## Ba3Mg2Cu2As4 in P-3m1, -1% uniaxial deformation along [11-20]
hybrid DFT (HSE06) results
mean transverse strain: 0.257 %